First-principles data

With DFT (r2SCAN), we obtain for He bound to the O vacancy in IrO2 [P42/mnm] (He with 5 O and 2 Ir neighbors) a shortest He-O interatomic distance of 1.98 angstrom, a shortest He-Ir interatomic distance of 2.23 angstrom and a distance from He to the nearest ideal O lattice site (vacant) of 1.52 angstrom.
Calculations on arsenic at the oxygen position (AsO) in cubic In2O3 (spin magnetic moments of 0 and 1 μB in charge states +5 and +4, respectively, metastable in charge state +5) with DD-r²SCAN (remark: it has rearranged away from the named sites; one charge is never the lowest (negative U); an unsure charge correction; one vibration describes it poorly; the host also self-traps holes; from an extrapolated curve; such barriers missed their lab check, and real ones can be far lower) yield a Marcus barrier height for hole trapping at the defect with charge +4 of 0.00 eV.
Calculations on the band of the antisymmetric C-H stretch of CH3 bonded to N (mixed with the antisymmetric C-H stretch of CH3 bonded to C; the higher in wavenumber of 2 such; 2 modes per cell) at the reacting site after the step Si-H* + Mo(NtBu)2(NMe2)2 → Si-Mo(NtBu)2(NMe2)* + HNMe2 on H–Si(100)(2×1) with one Si–H bond per dimer atom (cell area 1.2 nm²) with r²SCAN+rVV10 (remark: not checked against measurements; the product may have lower forms) yield a surface-normal component of the infrared intensity per cell of 2.6 km/mol.
Calculations on an O atom (bonded to 2 In and 2 Zn; 3.72 Å from the defect) at an O vacancy holding one H (charge -1; as H on metal; the missing O was bonded to 4 Zn; nearest metals Zn at 1.6 Å, Zn at 1.6 Å, Zn at 1.8 Å, Zn at 2.1 Å and Zn at 3.3 Å) in indium zinc oxide (amorphous, 1 In per 2 Zn) with HSE06 on r²SCAN geometries (remark: such values missed their lab check; a learned potential made the glass; it may ionize in a larger cell; metals trap two of the electrons, and in HSE06 such forms are almost never as stable as charge +1) yield a ¹⁷O quadrupolar coupling constant C_Q of -1.46 MHz.
With transition-state theory on rev-vdW-DF2 on r²SCAN+rVV10 geometries, we obtain for one N2 molecule in a-La2Si2O7 (remark: not checked against measurements; a learned potential made the glass; uncertain by an order of magnitude or more; a real film may be far more permeable; in some cells a lower path may be missing, or what the saddle joins is unconfirmed, or the top is approximate, as no saddle converged, or the barrier is only a lower bound for its path, or one of the path's saddles is unconfirmed, so the barrier may be too low) a dilute-gas permeability at 25 °C (log10 of the value in mol/(m s Pa), median of 5 cells) of -55.9, a dilute-gas permeability at 200 °C (log10 of the value in mol/(m s Pa), median of 5 cells) of -41.0, a dilute-gas permeability at 400 °C (log10 of the value in mol/(m s Pa), median of 5 cells) of -33.5 and a dilute-gas permeability at 900 °C (log10 of the value in mol/(m s Pa), median of 5 cells) of -25.7.
Calculations on an O atom (bonded to 3 In and 1 Ga; to 3 In without the defect; 3.83 Å from the defect) at interstitial H (charge -1; as a hydroxyl; nearest metals In at 2.5 Å, In at 2.7 Å, In at 2.8 Å, In at 3.2 Å and In at 3.3 Å) in amorphous oxide with a metal composition of In:Ga:Zn = 4:1:1 with DFT (r2SCAN) (remark: not checked against measurements; a learned potential made the glass; metals trap two of the electrons, and in HSE06 such forms are almost never as stable as charge +1; includes a lasting rearrangement of the glass; without the cell's charged background, about 0.2 eV higher per unit of positive charge; with the core hole its sign may differ) yield an initial-state O 1s core-level shift (CLS) from the mean O binding energy in the defect-free film of -0.18 eV and an initial-state O 1s core-level binding energy shift relative to the same atom in the defect-free structure of 0.01 eV.
Calculations on a Ga atom (neighbours O at 1.87, 1.88 and 1.90 Å; H at 1.55 Å; nearest metal Zn at 2.83 Å; 1.55 Å from the defect) at an O vacancy holding two H (charge 0; as two H on metals; the missing O was bonded to 3 Ga; nearest metals Ga at 2.1 Å, Ga at 2.3 Å, Ga at 2.9 Å, Zn at 3.0 Å and Ga at 3.2 Å) in amorphous oxide with a metal composition of In:Ga:Zn = 1:4:1 with DFT (r2SCAN) (remark: such values missed their lab check; a learned potential made the glass; includes a lasting rearrangement of the glass) yield a NQCC C_Q for Ga-71 of -25.9 MHz and a quadrupole asymmetry parameter η of 0.48.
With hybrid DFT (HSE06), we obtain for osmium at the hafnium position (OsHf) in baddeleyite-type HfO2 (charge -1, spin 1/2, about C1 symmetry, nucleus: Hf with 7 O at 2.03 to 2.26 Å, 3.33 Å from the atom with the most spin) a Voronoi spin population of the atom of 0.001 electrons and a d-orbital spin population in the atom's PAW sphere of 0.001 electrons.
Calculations on MgAl2O4 [Fd-3m] (spinel structure, shear on (111) along [11-2], other stresses relaxed) with DFT (r2SCAN) (remark: not checked against measurements; in r2SCAN an instability sets in before the peak) yield an engineering shear strain at peak shear stress of 49 %.
With HSE06-D3(BJ)//r²SCAN+rVV10 with a CCSD(T) cluster correction, we obtain for the etch step (*O)3SiH + HF(g) + H2O(g) → (*O)2SiHF + *OH + H2O(g) (HF breaking the Si-O back bond, with H2O as the proton's relay) on α-cristobalite SiO2(101) with 4.9 Si-H per 100 Å² (1.63 nm² surface cell) (remark: r2SCAN+rVV10 missed its lab check on barriers) an activation energy from the adsorbed state of 1.06 eV, an E(TS) − E(separated reactants) of 0.37 eV and an E_a,rev (from adsorbed products) of 0.68 eV.
Calculations on a hydrogen–strontium defect pair (H_i–Sr_La) in A-La2O3 (charge -1, spin 1/2, about Cs symmetry, nucleus: O with 3 La at 2.32 to 2.41 Å, 1 Sr at 2.44 Å and 1 H at 2.47 Å, 2.47 Å from the atom with the most spin, mean of 2 alike) with PBEsol on HSE06 geometries (remark: this charge is never the stable one) yield an isotropic hyperfine interaction with the oxygen-17 nucleus of -8.83 MHz, an electron–nuclear dipolar coupling constant T for ¹⁷O (A∥ = A_iso + 2T) of -11.2 MHz, a ¹⁷O quadrupolar coupling constant C_Q of 0.59 MHz and a Voronoi spin population of the atom of 0.069 electrons.
With ωB97X-D3(BJ), we obtain for the TS for the homogeneous vapor-phase exchange of ligands that converts WOF4 and In(CH3)3 into WO(CH3)F3 and In(CH3)2F (step 1 of the 2-step path with 2S+1 = 1) a r(W–F) of the scissile bond of 1.95 angstrom, a bond order (Mayer) of the W–F bond broken on going from reactants to products of 0.70, a r(In–C) of the scissile bond of 2.28 angstrom, a bond order (Mayer) of the In–C bond broken on going from reactants to products of 0.65, a W-C internuclear distance for the bond formed in going from reactants to products of 2.58 angstrom and a MBO(W–C) for the bond formed during the reaction of 0.40.
With transition-state theory with Eckart tunneling on CCSD(T)//ωB97X-D3(BJ), we obtain for the gas-phase conversion of Hf(NH2)Cl3 to Hf(NH2)2Cl2 via protonolysis by NH3 with release of HCl (remark: the same calculation in ωB97M-V missed its lab check on rates; its basis overbinds saddles with such heavy atoms, so the barrier is probably too low) a log10 rate constant (cm3 molecule-1 s-1, 100 °C, high-P limit) of -24.6, a log10 rate constant (cm3 molecule-1 s-1, 200 °C, high-P limit) of -22.2, a log10 rate constant (cm3 molecule-1 s-1, 300 °C, high-P limit) of -20.6 and a log10 rate constant (cm3 molecule-1 s-1, 400 °C, high-P limit) of -19.4.
With DFT (PBEsol), we obtain for amorphous Rh65Ta35 (melt-quenched) (remark: a learned potential made the glass) a shortest Ta–Ta nearest-neighbor distance of 2.69 angstrom, a min. Ta-to-Rh NN distance of 2.33 angstrom and a shortest Rh–Rh nearest-neighbor distance of 2.53 angstrom.
With HSE06 ΔSCF on r²SCAN+rVV10 geometries, we obtain for a Si atom (in C6H14NSi; bonded to 2 H and N, and to N of the surface) of reacted SiH3(NiPr2) (split into C6H14NSi (on N and Si), H (on Si) and 2 × H (on N)) on bare β-Si3N4(0001) (coverage 0.67 per nm²) (remark: not checked against measurements; the surface is metastable, as it has a lower form; other products may be lower) a Si 2p3/2 XPS chemical shift vs. the Si atom bonded to 3 H and N in the free SiH3(NiPr2) molecule of 0.08 eV.
With r²SCAN+rVV10, we obtain for Zn-substituted wurtzite BeO (33.3% cation-site substitution) (zero stress, one Be32Zn16O48 SQS supercell, coherent switching path through the planar layered-hexagonal structure) a switched charge density along c divided by two (P_s) of 108.9 μC cm⁻², a mean displacement of the anion sublattice relative to the cation sublattice of 1.136 angstrom and an effective charge per anion over the polarization reversal path of -1.98 e.
Calculations on an O atom (bonded to 3 Ga; 3.23 Å from the defect) at an O vacancy holding one H (charge -1; as H on metal; the missing O was bonded to 2 Ga and 2 Zn; nearest metals Zn at 1.6 Å, Ga at 1.8 Å, Ga at 2.1 Å, Zn at 2.2 Å and Ga at 3.2 Å) in gallium zinc oxide (amorphous, 5 Ga per 1 Zn) with DFT (r2SCAN) (remark: such values missed their lab check; a learned potential made the glass; metals trap two of the electrons; the sign means little, as η is near 1) yield a ¹⁷O quadrupolar coupling constant C_Q of -3.77 MHz and a quadrupole asymmetry parameter η of 0.97.
With LAK on r²SCAN geometries, we obtain for an O atom (bonded to 1 Ga and 2 Zn; 3.86 Å from the defect) at interstitial H (charge -1; as H on metal; nearest metals In at 2.0 Å, In at 2.0 Å, Ga at 2.6 Å, Zn at 3.2 Å and In at 3.3 Å) in amorphous oxide with a metal composition of In:Ga:Zn = 2:3:1 (remark: such values missed their lab check; a learned potential made the glass; usually not the lowest form at this charge) a ¹⁷O quadrupolar coupling constant C_Q of 4.30 MHz.
With hybrid DFT (HSE06), we obtain for a scandium–fluorine defect pair (ScHf–FO) in ordered Hf0.5Zr0.5O2 [Pc] (polar orthorhombic phase, Hf and Zr in alternate (001) planes, charge -1, spin 1/2, on the O site with 2 Hf and 1 Zr at a mean 2.11 Å, about C1 symmetry, nucleus: O with 2 Hf at 2.13 to 2.27 Å and 2 Zr at 2.14 to 2.17 Å, 2.17 Å from the atom with the most spin) a principal component of A(¹⁷O) with the smallest absolute value of -0.42 MHz, a principal component of A(¹⁷O) with the second-largest magnitude of -1.24 MHz, a largest-magnitude principal value of the ¹⁷O hyperfine tensor of -17.0 MHz and a core-polarization contribution to the ¹⁷O isotropic hyperfine coupling constant of 3.06 MHz.
Calculations on a random distribution of Br on the Cu sublattice of Cu [Fm-3m] (2.9 for every 100 atomic sites of the perfect crystal) with r²SCAN on PBEsol geometries yield an approximate relative contribution of copper to the PDOS at E_F of 98 % and an approximate relative contribution of bromine to the PDOS at E_F of 2 %.
Calculations on an O atom (bonded to 3 In and 1 Zn; 2.66 Å from the defect) at an O vacancy holding one H (charge +1; as H on metal; the missing O was bonded to 4 In; nearest metals In at 2.1 Å, In at 2.3 Å, In at 2.3 Å, In at 2.5 Å and In at 3.1 Å) in amorphous oxide with a metal composition of In:Ga:Zn = 3:1:1 with DFT (r2SCAN) (remark: such values missed their lab check; a learned potential made the glass) yield a ¹⁷O quadrupolar coupling constant C_Q of -1.23 MHz and a quadrupole asymmetry parameter η of 0.17.
With CCSD(T)//ωB97X-D3(BJ), we obtain for the gas-phase dissociative ionization e⁻ + SnMe3(O2CH) → SnMe2(O2CH)⁺ + CH3 + 2 e⁻ (remark: not checked against measurements) a minimum energy thermochemically required for the reaction at 0 K of 9.15 eV.
Calculations on an O vacancy holding one H in amorphous In-Al-Zn oxide (In:Al:Zn = 3:1:2) (mean over sites) with DD-PBE0 (remark: a learned potential made the glass; not checked against measurements) yield a H incorporation energy per atom in the vacancy, referenced to H2 gas, charge 0 when empty and +1 when filled, Fermi level at the CBM (negative is favorable) of -0.18 eV and a H incorporation energy per atom in the vacancy, referenced to H2 gas, charge +2 when empty and +1 when filled, Fermi level at the CBM (negative is favorable) of -0.57 eV.
Calculations on an O atom (bonded to 3 In at 2.08 to 2.27 Å) in amorphous In-Ga-Zn oxide (In:Ga:Zn = 3:2:1) (defect-free, quenched sample 7) with HSE06 on r²SCAN geometries (remark: such values missed their lab check; a learned potential made the glass) yield a ¹⁷O quadrupolar coupling constant C_Q of 4.43 MHz.